Relaxed structures from a DFT study of an In vacancy near the interface of HfO2 on In-terminated InAs(001)

They can include metastable forms and reference structures, such as a clean host or a free molecule. Learned potentials proposed many of the starting structures, and made any amorphous part.

A periodic cell (As40H2Hf42In47O95, charge -1), relaxed in HSE06:
226
Lattice="12.2171 0 0 0 12.2171 0 -0.5656 0.4822 28.2393" pbc="T T T"
In 5.779 9.425 0.031
O 0.654 0.332 0.114
In 11.851 3.074 0.344
In 5.956 3.288 0.286
In 8.651 6.862 0.436
In 9.224 11.912 0.466
In 2.771 6.726 0.87
In 3.445 11.981 1.29
As 0.951 11.296 1.373
As 10.655 7.916 1.71
As 10.306 1.679 1.843
As 1.226 4.75 1.775
As 7.336 4.979 1.773
As 7.323 10.837 1.837
As 4.366 8.364 2.026
As 4.77 1.766 2.165
In 2.883 3.293 3.283
In 8.855 3.383 3.307
In 5.781 6.534 3.296
In 9.008 9.363 3.261
In 11.94 0.278 3.431
In 12.051 6.348 3.417
In 6.078 0.093 3.712
As 1.51 8.039 4.573
As 4.234 10.715 4.678
As 10.467 4.791 4.849
As 4.35 4.878 4.825
As 7.476 7.873 4.841
As 1.385 1.745 4.851
As 10.491 10.861 4.886
As 7.549 1.812 4.995
In 2.968 0.124 6.291
In 2.742 6.441 6.256
In -0.085 9.254 6.261
In 5.866 9.43 6.292
In 5.86 3.323 6.365
In 12.054 3.276 6.356
In 8.949 6.328 6.374
In 9.037 0.194 6.457
As 4.39 7.832 7.846
As 1.379 10.848 7.838
As 10.583 1.726 7.926
As 4.339 1.761 7.879
As 7.404 4.825 7.904
As 1.319 4.859 7.89
As 10.522 7.84 7.867
As 7.451 10.86 7.916
In 8.994 3.287 9.332
In 5.875 0.2 9.353
In 2.826 3.302 9.403
In 5.864 6.342 9.428
In 2.893 9.338 9.394
In 8.995 9.301 9.435
In -0.138 12.323 9.381
In 12.005 6.351 9.457
As 7.457 1.743 10.794
As 1.303 1.709 10.897
As 4.434 10.837 10.941
As 10.428 4.824 10.953
As 4.313 4.853 10.987
As 7.428 7.798 11.011
As 1.355 7.862 11.014
As 10.649 10.726 10.955
In 8.966 12.299 12.154
In 5.984 3.319 12.303
In 11.934 3.213 12.37
In 2.84 12.37 12.355
In 8.927 6.292 12.59
In 2.795 6.353 12.614
In 5.954 9.35 12.564
In -0.014 9.355 12.725
As 4.498 1.684 13.672
As 10.246 1.689 13.736
As 7.703 10.846 13.896
As 1.243 4.617 14.013
As 7.344 4.69 14.126
As 10.583 7.669 14.162
As 4.313 7.948 14.173
As 1.528 11.049 14.215
In 5.979 12.358 15.133
In 3.069 3.164 15.226
In 11.841 0.401 15.294
In 8.543 2.729 15.49
In 11.522 5.548 15.52
In 5.585 6.072 15.496
In 9.374 9.509 15.602
In 3.241 9.704 15.945
O 11.074 10.782 16.037
O 10.103 4.122 16.128
O 3.922 4.879 16.085
O 5.146 10.814 16.243
O 6.672 1.677 16.46
O 2.695 1.72 16.604
O -0.16 1.935 16.813
H 8.268 9.276 16.902
O 9.396 1.713 17.197
O 1.587 9.246 17.311
O 10.941 8.31 17.624
O 11.793 5.341 17.705
O 5.632 6.301 17.656
O 8.448 6.504 17.676
Hf -0.271 10.074 17.731
Hf 10.715 3.203 17.831
O 4.135 9.035 17.819
Hf 1.453 1.658 18.04
Hf 3.88 5.262 18.093
Hf 5.68 10.344 18.194
Hf 5.846 1.789 18.291
O 4.704 3.336 18.344
O 0.805 11.909 18.315
Hf 10.252 6.691 18.521
O 7.538 11.37 18.518
O 4.914 12.265 18.526
O 2.289 3.897 18.578
O 10.122 10.867 18.606
O 2.305 6.514 18.708
Hf 9.082 0.47 18.793
Hf 7.095 6.785 19.004
O 6.926 8.861 18.984
Hf 2.585 8.654 19.088
O 0.115 3.06 19.212
O 9.748 4.551 19.162
O 7.556 1.994 19.288
Hf 0.779 5.131 19.455
O 2.61 1.277 19.692
O 10.034 2.086 19.654
O 0.478 9.577 19.674
Hf 8.645 9.935 19.726
O 2.911 10.561 19.782
O 9.018 7.745 19.883
O 11.759 6.815 19.997
O 4.359 5.099 20.073
O 7.248 5.055 20.105
O 4.337 7.897 20.213
Hf 3.475 3.195 20.256
Hf 8.471 3.469 20.332
O 5.352 10.432 20.262
Hf 1.219 11.458 20.412
O 5.046 1.867 20.462
Hf 4.235 12.1 20.487
O 11.743 12.496 20.596
O 9.009 11.811 20.718
O 2.143 4.871 21.009
Hf 11.54 2.343 21.119
O 1.836 7.825 21.117
O 10.221 9.498 21.232
Hf -0.057 8.39 21.274
O -0.281 4.492 21.417
Hf 3.458 6.489 21.438
O 6.881 7.289 21.5
Hf 5.61 8.884 21.531
O 7.675 9.743 21.722
O 2.632 12.145 21.844
O 1.216 2.474 21.874
O 5.779 12.315 21.948
O 9.719 3.215 21.996
O 6.956 3.264 22.048
Hf 8.88 7.937 22.034
O 8.878 5.835 22.082
Hf 10.558 11.48 22.083
O 0.393 10.403 22.169
O 3.702 2.881 22.311
Hf 6.899 5.283 22.333
O 4.998 5.593 22.536
Hf 5.486 1.936 22.624
O 11.156 1.138 22.712
O 10.868 7.41 22.66
Hf 10.563 5.058 22.826
O 4.218 8.031 22.806
Hf 1.43 4.41 22.904
Hf 7.133 11.384 23.213
Hf 2.295 1.395 23.279
O 2.729 5.845 23.329
O 5.582 10.064 23.271
O 9.009 12.238 23.381
O 0.09 5.57 23.856
Hf 9.807 1.903 23.988
O 8.643 8.041 24.008
O 10.811 10.577 24.007
O 4.065 1.012 24.131
O 6.694 1.051 24.106
O 11.083 3.459 24.148
O 1.833 3.109 24.372
O 6.855 5.333 24.359
Hf 0.675 10.536 24.398
O 0.977 12.582 24.399
Hf 4.519 6.11 24.453
Hf 4.244 9.227 24.601
O 9.844 5.686 24.693
O 0.393 8.52 24.724
Hf 10.623 7.764 24.821
O 2.704 10.531 24.78
O 8.388 3.018 24.907
O 7.798 10.5 24.988
O 5.761 7.793 25.098
O 3.197 7.595 25.302
O 4.119 4.49 25.419
O 10.623 0.917 25.521
Hf 11.61 4.718 25.725
Hf 7.489 8.55 25.726
Hf 9.652 11.19 25.69
Hf 8.239 4.873 25.879
Hf 6.986 1.833 25.966
Hf 1.359 7.285 26.148
O 9.82 9.097 26.086
O 5.035 10.394 26.075
Hf 3.907 12.217 26.076
O 1.376 5.234 26.225
Hf 2.569 3.585 26.341
O 11.555 6.727 26.256
O 0.023 11.036 26.282
Hf 0.324 0.935 26.363
O 2.37 1.372 26.505
O 8.208 0.513 26.645
O 8.123 6.747 26.625
O 5.255 1.274 26.687
O 0.185 3.019 26.774
O 6.92 3.647 26.991
O 10.026 4.387 27.002
H 2.821 6.68 27.514
O 0.953 8.432 27.724
O 7.017 8.896 27.664
O 9.951 11.137 27.704
O 3.652 11.456 27.95
O 3.452 3.959 28
In 11.554 9.772 28.089

A periodic cell (As40H2Hf42In47O95, charge -1), relaxed in HSE06:
226
Lattice="12.2171 0 0 0 12.2171 0 -0.5656 0.4822 28.2393" pbc="T T T"
In 5.958 9.518 0.091
In 11.862 3.115 0.334
In 5.988 2.731 0.432
In 8.657 6.785 0.465
In 9.245 11.899 0.458
In 2.727 6.548 0.832
As 2.723 12.19 0.803
As 10.66 7.972 1.64
As 7.331 4.85 1.679
As 10.412 1.612 1.838
As 1.321 4.585 1.865
As 4.536 8.041 1.884
As 7.237 11.019 1.854
As 1.33 10.611 2.039
In 5.652 1.041 2.811
In 3.206 2.87 3.229
In 11.985 6.282 3.248
In 8.941 9.369 3.202
In 8.88 3.366 3.263
In 12.055 0.154 3.369
In 5.943 6.326 3.361
In 3.028 9.383 3.595
As 4.571 11.185 4.713
As 1.336 1.751 4.827
As 7.369 1.795 4.765
As 4.309 4.816 4.798
As 10.464 4.809 4.823
As 1.327 7.781 4.844
As 7.467 7.891 4.836
As 10.431 10.876 4.819
In 2.874 0.197 6.306
In 8.888 0.223 6.29
In 5.883 3.335 6.312
In 12.013 3.268 6.324
In 12.01 9.356 6.321
In 5.912 9.496 6.273
In 2.833 6.295 6.398
In 8.948 6.339 6.356
As 10.471 1.717 7.828
As 4.402 7.896 7.826
As 1.361 10.864 7.846
As 4.347 1.782 7.864
As 1.282 4.795 7.933
As 7.398 4.837 7.884
As 10.499 7.834 7.888
As 7.459 10.896 7.918
In 5.857 0.22 9.348
In 8.974 3.293 9.315
In 12.003 12.365 9.326
In 2.834 3.277 9.427
In 5.87 6.37 9.405
In 2.877 9.349 9.406
In 8.985 9.323 9.444
In 12.002 6.351 9.471
As 7.44 1.762 10.792
As 1.262 1.702 10.878
As 10.408 4.828 10.946
As 10.638 10.754 10.947
As 4.421 10.854 10.939
As 4.31 4.881 10.97
As 7.416 7.818 11.01
As 1.343 7.874 11.018
In 8.946 12.317 12.154
In 5.972 3.342 12.299
In 2.813 12.382 12.348
In 11.923 3.226 12.366
In 8.917 6.306 12.587
In 2.793 6.366 12.614
In 5.944 9.371 12.568
In -0.023 9.383 12.723
As 4.479 1.702 13.659
As 10.235 1.705 13.733
As 7.694 10.862 13.902
As 1.238 4.63 14.005
As 7.333 4.709 14.125
As 10.577 7.687 14.153
As 4.304 7.967 14.174
As 1.52 11.067 14.219
In 5.965 12.38 15.132
In 3.07 3.188 15.227
In 11.835 0.428 15.295
In 8.537 2.751 15.491
In 11.522 5.569 15.514
In 5.58 6.095 15.499
In 9.384 9.522 15.614
In 3.239 9.722 15.953
O 11.076 10.807 16.036
O 10.101 4.145 16.121
O 3.92 4.901 16.088
O 5.135 10.837 16.247
O 6.663 1.699 16.456
O 2.702 1.746 16.606
O -0.158 1.963 16.808
H 8.259 9.31 16.897
O 9.396 1.739 17.192
O 1.589 9.273 17.314
O 10.938 8.341 17.61
O 11.795 5.369 17.696
O 5.629 6.329 17.655
O 8.446 6.533 17.666
Hf -0.267 10.105 17.734
Hf 10.716 3.231 17.827
O 4.135 9.054 17.83
Hf 1.455 1.686 18.04
Hf 3.88 5.287 18.1
Hf 5.675 10.367 18.203
Hf 5.843 1.812 18.295
O 0.81 11.937 18.31
O 4.705 3.361 18.352
Hf 10.252 6.72 18.51
O 7.534 11.404 18.522
O 4.913 12.287 18.533
O 2.291 3.926 18.583
O 10.117 10.892 18.599
O 2.309 6.546 18.71
Hf 9.081 0.501 18.794
Hf 7.096 6.816 18.999
O 6.935 8.892 18.965
Hf 2.583 8.682 19.099
O 0.116 3.09 19.207
O 9.749 4.584 19.151
O 7.557 2.027 19.282
Hf 0.78 5.161 19.455
O 10.037 2.119 19.648
O 2.609 1.306 19.691
O 0.482 9.608 19.672
Hf 8.642 9.967 19.723
O 2.913 10.59 19.791
O 9.015 7.77 19.875
O 11.761 6.849 19.983
O 4.358 5.129 20.079
O 7.246 5.088 20.098
O 4.333 7.937 20.246
Hf 3.478 3.22 20.264
Hf 8.473 3.504 20.326
O 5.351 10.445 20.274
Hf 1.229 11.499 20.419
O 5.05 1.887 20.461
Hf 4.242 12.121 20.497
O 11.746 12.526 20.584
O 9.011 11.838 20.713
O 2.144 4.91 21.01
Hf 11.548 2.376 21.116
O 1.832 7.853 21.125
O 10.216 9.525 21.224
Hf -0.062 8.417 21.266
O -0.286 4.532 21.409
Hf 3.458 6.518 21.453
O 6.872 7.321 21.503
Hf 5.602 8.917 21.572
O 7.666 9.769 21.736
O 2.639 12.196 21.848
O 1.227 2.517 21.873
O 5.805 12.328 21.937
O 9.722 3.243 21.986
O 6.964 3.293 22.04
Hf 8.876 7.959 22.024
O 8.873 5.856 22.067
Hf 10.561 11.506 22.077
O 0.396 10.429 22.158
O 3.731 2.906 22.314
Hf 6.896 5.308 22.334
O 4.997 5.624 22.541
Hf 5.511 1.947 22.616
O 10.863 7.436 22.648
O 11.153 1.164 22.695
Hf 10.551 5.08 22.826
Hf 1.417 4.47 22.903
O 4.225 8.06 22.855
Hf 7.147 11.397 23.229
Hf 2.322 1.466 23.296
O 2.733 5.885 23.342
O 5.568 10.108 23.329
O 9.02 12.247 23.378
O 0.076 5.617 23.861
Hf 9.81 1.918 23.981
O 8.631 8.038 23.991
O 10.819 10.589 23.999
O 4.101 1.02 24.113
O 6.71 1.063 24.099
O 11.089 3.479 24.137
O 0.967 12.601 24.329
O 1.842 3.192 24.359
O 6.835 5.366 24.36
Hf 0.685 10.552 24.373
Hf 4.55 6.169 24.46
O 9.836 5.7 24.688
O 0.4 8.541 24.718
Hf 4.255 9.259 24.668
Hf 10.621 7.778 24.81
O 2.723 10.585 24.76
O 8.384 3.018 24.88
O 7.784 10.518 25.015
O 5.777 7.852 25.137
O 3.199 7.636 25.319
O 10.63 0.932 25.509
O 4.132 4.585 25.477
Hf 11.593 4.748 25.722
Hf 9.682 11.189 25.705
Hf 7.558 8.542 25.753
Hf 8.209 4.847 25.898
Hf 7.001 1.804 25.973
Hf 1.35 7.312 26.145
O 9.763 9.099 26.05
Hf 3.827 12.264 26.053
O 2.403 1.522 26.247
O 0.037 11.066 26.25
Hf 0.361 1.011 26.255
O 1.354 5.265 26.264
O 11.546 6.761 26.254
O 4.883 10.416 26.29
Hf 2.615 3.653 26.363
O 8.253 0.496 26.634
O 8.13 6.729 26.633
O 5.284 1.164 26.726
O 0.133 3.043 26.743
O 6.945 3.592 26.961
O 10.012 4.415 27.008
H 2.864 6.636 27.488
O 7.051 8.87 27.697
O 10.053 11.167 27.721
O 0.994 8.421 27.752
O 3.026 11.669 27.872
O 3.503 3.664 28.071
O 0.644 0.85 28.206
In -0.445 9.979 28.181

A periodic cell (As40H2Hf42In47O95, charge -2, net moment 1 μB), relaxed in HSE06:
226
Lattice="12.2171 0 0 0 12.2171 0 -0.5656 0.4822 28.2393" pbc="T T T"
O 0.443 0.67 0.138
In 5.925 9.333 0.062
In 11.939 2.657 0.211
In 5.896 3.21 0.396
In 8.768 6.779 0.398
In 9.286 11.885 0.522
In 3.109 5.795 0.621
As 4.365 1.404 1.585
As 10.714 7.941 1.671
As 1.181 4.469 1.754
As 7.425 4.91 1.763
As 4.463 7.802 1.776
As 7.331 10.764 1.828
As 10.27 1.647 1.923
As 1.306 10.863 1.913
In 2.978 3.023 3.135
In 11.995 6.202 3.192
In 5.89 0.241 3.3
In 11.987 0.21 3.34
In 2.936 9.332 3.301
In 9.021 9.252 3.251
In 8.827 3.307 3.353
In 5.94 6.35 3.398
As 1.378 1.694 4.829
As 4.336 4.718 4.764
As 10.492 4.738 4.835
As 1.329 7.749 4.753
As 10.466 10.837 4.84
As 7.405 1.701 4.902
As 7.513 7.819 4.9
As 4.448 10.85 4.872
In 2.849 0.124 6.343
In 12.062 3.218 6.332
In 2.844 6.249 6.313
In 12.031 9.283 6.296
In 8.964 0.153 6.373
In 5.845 3.243 6.354
In 8.989 6.246 6.389
In 5.958 9.34 6.397
As 4.325 1.704 7.895
As 10.535 1.674 7.867
As 1.305 4.785 7.916
As 7.397 4.758 7.892
As 4.388 7.776 7.864
As 10.518 7.787 7.896
As 1.352 10.782 7.868
As 7.479 10.842 7.965
In 8.993 3.236 9.329
In 5.866 0.169 9.381
In 2.824 3.248 9.429
In 5.886 6.289 9.439
In 2.887 9.284 9.424
In 12.027 12.302 9.366
In 12.02 6.318 9.48
In 9.006 9.263 9.473
As 7.45 1.717 10.807
As 1.272 1.67 10.889
As 10.414 4.799 10.945
As 4.42 10.807 10.949
As 4.304 4.83 10.988
As 1.342 7.84 11.041
As 7.411 7.78 11.024
As 10.635 10.716 10.975
In 8.919 12.253 12.197
In 5.975 3.302 12.31
In 11.921 3.193 12.369
In 2.83 12.358 12.36
In 2.802 6.34 12.635
In 8.916 6.273 12.595
In 5.966 9.366 12.596
In -0.02 9.368 12.748
As 4.494 1.669 13.674
As 10.217 1.69 13.721
As 1.248 4.592 13.997
As 7.732 10.786 13.961
As 7.323 4.696 14.121
As 10.588 7.651 14.149
As 4.297 7.967 14.172
As 1.509 11.071 14.224
In 6.008 12.353 15.131
In 3.094 3.179 15.233
In 11.818 0.447 15.307
In 8.527 2.746 15.489
In 11.539 5.544 15.503
In 5.586 6.108 15.498
In 9.492 9.372 15.8
In 3.227 9.738 15.959
O 11.097 10.811 16.031
O 10.091 4.149 16.097
O 3.916 4.918 16.061
O 5.117 10.846 16.241
O 6.661 1.703 16.442
O 2.693 1.752 16.609
O -0.157 1.995 16.79
H 8.16 9.335 16.88
O 9.404 1.744 17.165
O 1.565 9.301 17.313
O 10.868 8.391 17.534
O 5.613 6.362 17.636
O 8.421 6.573 17.641
O 11.783 5.396 17.671
Hf 10.704 3.252 17.822
O 4.107 9.085 17.824
Hf -0.254 10.168 17.755
Hf 1.444 1.728 18.045
Hf 3.855 5.323 18.078
Hf 5.646 10.398 18.212
Hf 5.823 1.831 18.289
O 4.696 3.391 18.319
O 0.781 11.973 18.305
Hf 10.229 6.742 18.484
O 7.507 11.428 18.495
O 4.88 12.313 18.526
O 2.275 3.96 18.554
O 10.09 10.911 18.572
O 2.294 6.583 18.687
Hf 9.058 0.524 18.776
Hf 7.076 6.841 18.999
O 6.9 8.921 18.976
O 9.731 4.621 19.11
Hf 2.562 8.716 19.114
O 7.549 2.05 19.25
O 0.098 3.124 19.2
Hf 0.761 5.194 19.454
O 10.021 2.149 19.614
O 2.606 1.369 19.682
O 0.458 9.636 19.673
Hf 8.613 9.996 19.721
O 8.997 7.793 19.84
O 2.877 10.638 19.79
O 11.746 6.909 19.933
O 4.359 5.174 20.04
O 7.229 5.099 20.061
Hf 3.491 3.254 20.242
O 4.309 7.991 20.224
Hf 8.462 3.529 20.308
O 5.323 10.492 20.275
O 5.058 1.914 20.431
Hf 1.192 11.527 20.457
Hf 4.215 12.169 20.505
O 11.716 0.356 20.574
O 8.979 11.869 20.681
O 2.146 4.939 20.977
Hf 11.51 2.405 21.125
O 1.811 7.879 21.105
O 10.198 9.552 21.192
Hf -0.088 8.449 21.274
O -0.301 4.606 21.373
Hf 3.462 6.554 21.427
O 6.852 7.333 21.454
Hf 5.606 8.955 21.562
O 7.658 9.784 21.715
O 2.591 12.256 21.835
O 1.175 2.582 21.878
O 9.73 3.297 21.927
O 6.947 3.299 22.022
O 8.854 5.871 22.023
Hf 8.855 7.972 21.991
O 5.761 12.364 21.964
O 0.358 10.477 22.149
Hf 10.497 11.553 22.081
O 3.722 2.915 22.273
Hf 6.888 5.311 22.326
O 4.988 5.632 22.517
Hf 5.487 1.972 22.646
O 10.832 7.444 22.604
O 11.154 1.18 22.72
Hf 10.521 5.092 22.816
O 4.244 8.062 22.821
Hf 1.382 4.542 22.869
Hf 2.256 1.53 23.298
O 2.71 5.942 23.293
O 5.566 10.117 23.325
Hf 7.123 11.442 23.304
O 8.968 12.342 23.352
O 0.04 5.661 23.849
O 10.745 10.62 23.946
O 8.596 8.02 23.95
O 4.013 1.066 24.124
O 11.087 3.512 24.117
O 6.605 1.04 24.174
Hf 9.907 1.881 24.157
O 1.89 3.309 24.322
O 6.892 5.326 24.328
Hf 4.515 6.227 24.418
Hf 0.616 10.623 24.375
O 1.07 0.43 24.464
O 2.671 10.519 24.548
O 0.333 8.589 24.645
O 9.8 5.689 24.677
Hf 4.216 9.285 24.652
Hf 10.598 7.775 24.78
O 8.351 2.911 24.952
O 7.764 10.523 25.032
O 5.77 7.851 25.116
O 3.163 7.667 25.249
O 4.174 4.61 25.401
O 10.695 0.899 25.621
Hf 11.607 4.771 25.737
Hf 7.572 8.531 25.707
Hf 9.757 11.195 25.808
Hf 8.226 4.775 25.874
O 9.709 9.052 26.023
Hf 3.641 12.286 26.01
Hf 6.908 1.715 26.073
Hf 1.286 7.467 26.141
O 11.496 6.795 26.246
O -0.255 10.992 26.196
Hf 2.578 3.816 26.3
O 1.346 5.425 26.261
O 2.575 1.824 26.416
O 4.678 10.378 26.374
Hf 0.639 0.873 26.617
O 0.343 3.138 26.645
O 8.112 6.663 26.626
O 8.257 0.476 26.717
O 5.255 0.962 26.8
O 10.024 4.273 26.945
O 6.832 3.562 27.012
O 2.09 11.754 27.085
H 2.889 7.069 27.349
O 0.928 8.561 27.672
O 7.065 8.814 27.674
O 9.954 11.014 27.833
O 3.462 4.476 28.046
In -0.391 10.035 28.176

A periodic cell (As40H2Hf42In47O95, charge -2, net moment 1 μB), relaxed in HSE06:
226
Lattice="12.2171 0 0 0 12.2171 0 -0.5656 0.4822 28.2393" pbc="T T T"
In 0.281 9.635 0.098
In 5.906 9.675 0.074
In 11.793 2.827 0.254
In 5.955 3.315 0.272
In 8.7 6.918 0.414
In 9.861 12.171 0.36
In 2.773 6.59 0.825
As 1.202 4.655 1.708
As 10.726 7.985 1.663
As 7.652 10.969 1.667
As 1.633 11.264 1.683
As 7.388 5.002 1.756
As 4.545 8.111 1.908
As 4.727 1.765 2.053
As 10.377 1.783 2.148
In 2.865 3.25 3.232
In 11.951 6.255 3.242
In 9.066 9.375 3.215
In 12.13 0.113 3.331
In 2.81 9.565 3.272
In 8.776 3.416 3.405
In 5.877 6.422 3.4
In 6.106 12.218 3.372
As 1.33 7.838 4.742
As 4.344 4.806 4.837
As 7.527 7.895 4.849
As 1.379 1.743 4.853
As 7.395 1.747 4.926
As 10.466 4.807 4.89
As 4.442 10.879 4.929
As 10.505 10.892 4.867
In 12.053 3.258 6.348
In 2.817 6.353 6.333
In 12.045 9.329 6.321
In 2.909 0.236 6.371
In 8.997 0.215 6.38
In 5.845 3.28 6.391
In 8.971 6.349 6.399
In 5.972 9.354 6.407
As 10.55 1.716 7.899
As 1.305 4.834 7.922
As 7.408 4.814 7.897
As 4.4 7.816 7.894
As 10.525 7.841 7.922
As 1.392 10.844 7.861
As 4.351 1.767 7.963
As 7.496 10.882 7.958
In 8.995 3.281 9.335
In 5.89 0.186 9.399
In 2.896 9.334 9.434
In -0.166 12.328 9.372
In 2.814 3.305 9.454
In 5.885 6.312 9.457
In 12.016 6.348 9.491
In 9.007 9.309 9.484
As 7.466 1.746 10.816
As 1.281 1.699 10.905
As 10.422 4.821 10.96
As 4.313 4.855 11.015
As 7.424 7.801 11.03
As 1.355 7.863 11.043
As 10.657 10.74 10.982
As 4.438 10.832 10.969
In 8.949 12.286 12.189
In 5.985 3.317 12.322
In 11.923 3.209 12.383
In 2.835 12.376 12.367
In 8.923 6.289 12.601
In 2.801 6.357 12.645
In 5.969 9.362 12.601
In -0.011 9.37 12.751
As 4.5 1.682 13.68
As 10.232 1.696 13.74
As 7.734 10.816 13.942
As 1.248 4.606 14.012
As 7.34 4.699 14.132
As 10.593 7.656 14.159
As 4.311 7.962 14.182
As 1.521 11.068 14.225
In 6 12.355 15.133
In 3.081 3.169 15.242
In 11.824 0.419 15.306
In 8.528 2.733 15.5
In 11.527 5.538 15.515
In 5.59 6.091 15.502
In 9.439 9.425 15.717
In 3.23 9.723 15.95
O 11.091 10.781 16.021
O 10.092 4.128 16.113
O 3.917 4.904 16.063
O 5.132 10.827 16.228
O 6.673 1.694 16.447
O 2.689 1.716 16.598
O -0.16 1.956 16.796
H 8.191 9.277 16.887
O 9.404 1.716 17.177
O 1.571 9.255 17.297
O 5.62 6.327 17.641
O 10.897 8.336 17.561
O 11.784 5.357 17.68
O 8.43 6.517 17.654
Hf -0.264 10.106 17.739
Hf 10.706 3.216 17.828
O 4.119 9.056 17.804
Hf 1.444 1.666 18.038
Hf 3.863 5.291 18.081
Hf 5.662 10.366 18.192
Hf 5.836 1.81 18.292
O 4.702 3.363 18.31
O 0.794 11.92 18.292
O 2.282 3.923 18.549
Hf 10.234 6.705 18.496
O 7.524 11.385 18.496
O 4.9 12.287 18.508
O 10.104 10.868 18.563
O 2.286 6.537 18.678
Hf 9.075 0.477 18.783
Hf 7.083 6.797 19.003
O 6.901 8.879 18.975
O 9.742 4.573 19.14
Hf 2.57 8.672 19.088
O 0.112 3.073 19.192
O 7.555 2.01 19.269
Hf 0.768 5.149 19.442
O 10.027 2.107 19.63
O 2.603 1.307 19.683
O 0.465 9.588 19.667
Hf 8.625 9.946 19.716
O 9.005 7.758 19.845
O 2.894 10.589 19.762
O 4.356 5.131 20.049
O 11.745 6.84 19.966
O 7.231 5.056 20.067
Hf 3.481 3.217 20.235
O 4.316 7.922 20.18
Hf 8.456 3.489 20.325
O 5.335 10.462 20.25
O 5.045 1.887 20.432
Hf 1.212 11.464 20.443
Hf 4.225 12.133 20.484
O 11.739 12.502 20.565
O 9.023 11.816 20.674
O 2.133 4.896 20.976
Hf 11.534 2.348 21.107
O 1.822 7.842 21.09
O 10.213 9.501 21.208
Hf -0.075 8.401 21.275
O -0.301 4.507 21.394
Hf 3.455 6.515 21.424
O 6.863 7.286 21.442
Hf 5.603 8.898 21.504
O 7.665 9.743 21.68
O 2.63 12.163 21.838
O 1.196 2.484 21.875
O 5.761 12.351 21.949
O 9.708 3.219 21.978
O 6.953 3.284 22.039
O 8.869 5.829 22.04
Hf 8.861 7.934 22.008
Hf 10.544 11.478 22.08
O 0.377 10.412 22.161
O 3.694 2.934 22.262
Hf 6.883 5.292 22.339
O 4.982 5.616 22.544
O 10.85 7.425 22.648
O 11.116 1.14 22.667
Hf 5.457 1.955 22.66
Hf 10.54 5.046 22.827
O 4.2 8.056 22.767
Hf 1.419 4.425 22.869
O 5.564 10.074 23.224
Hf 7.094 11.415 23.24
Hf 2.303 1.423 23.303
O 2.687 5.895 23.291
O 8.973 12.223 23.292
O 0.069 5.563 23.827
Hf 9.762 1.892 23.952
O 8.568 8.021 23.952
O 10.794 10.569 24.041
O 4.093 1.12 24.082
O 6.707 1.054 24.133
O 11.035 3.46 24.157
O 1.86 3.16 24.34
O 6.914 5.305 24.338
O 0.91 12.626 24.322
Hf 4.434 6.165 24.442
Hf 0.684 10.599 24.434
Hf 4.246 9.286 24.595
O 9.834 5.713 24.689
O 0.352 8.57 24.739
Hf 10.579 7.789 24.806
O 2.697 10.584 24.794
O 8.373 2.982 24.939
O 7.747 10.521 24.992
O 5.723 7.783 25.051
O 3.147 7.668 25.272
O 10.599 0.836 25.395
O 4.09 4.552 25.421
Hf 11.627 4.768 25.716
Hf 7.45 8.544 25.719
Hf 9.606 11.129 25.714
Hf 8.237 4.853 25.872
Hf 7.003 1.782 26.026
O 9.635 9.04 26.017
O 5.077 10.401 26.029
O 1.395 5.336 26.183
O 11.532 6.772 26.249
Hf 1.326 7.373 26.159
Hf 2.522 3.616 26.337
O 0.196 11.117 26.348
Hf 3.834 12.192 26.287
Hf 0.238 1.006 26.354
O 2.304 1.392 26.475
O 8.067 6.721 26.636
O 8.298 0.497 26.692
O 5.262 1.26 26.723
O 0.325 3.136 26.683
O 6.924 3.622 27.009
O 10.045 4.328 26.973
H 2.879 6.701 27.467
O 6.951 8.873 27.662
O 10.051 10.959 27.688
O 0.995 8.454 27.801
O 11.37 1.204 28.009
O 3.438 3.983 27.994
O 3.712 11.426 28.027
